First-principles data

According to rev-vdW-DF2, an ordered monolayer of the aminosilane C10H17NSi (O-H* + R-SiMe2(NMe2) → O-SiMe2R* + HNMe2, R = phenyl) on OH-terminated α-Al$_{2}$O$_{3}$(0001) with a bridging OH density of 15.3 nm⁻² (2.04 × 10¹⁴ molecules/cm², 2 per cell) has an avg. no. of bonds to substrate of 1 per molecule and an avg. bond length, adsorbate Si to substrate O of 1.67 Å.
At the rev-vdW-DF2 level, an ordered monolayer of the aminosilane C6H17NSi (O-H* + R-SiMe2(NMe2) → O-SiMe2R* + HNMe2, R = ethyl) on SiO$_{2}$(101) (α-cristobalite, 4.9 single Si-OH/nm²) (2.45 × 10¹⁴ molecules/cm², 2 per cell) shows an avg. no. of bonds to substrate of 1 per molecule and an avg. bond length, adsorbate Si to substrate O of 1.69 Å.
At the rev-vdW-DF2 level, an ordered monolayer of the thiol C12H10S (R-SH → RS* + ½ H2, R = biphenyl-4-yl) on clean tungsten (110) surface (3.54 × 10¹⁴ molecules/cm², 1 per cell) shows an avg. no. of bonds to substrate of 3 per molecule and an avg. bond length, adsorbate S to substrate W of 2.50 Å.
According to rev-vdW-DF2, an ordered monolayer of the thiol C2H6S (R-SH → RS* + H*, R = ethyl, H* on a surface anion) on bare Cu2O(111) (4.84 molecules per nm², 3 per cell) (remark: a non-stoichiometric surface may be more stable; the molecules pull a cation off the surface, and may etch it) has an avg. no. of bonds to substrate of 2 per molecule and an avg. bond length, adsorbate S to substrate Cu of 2.16 Å.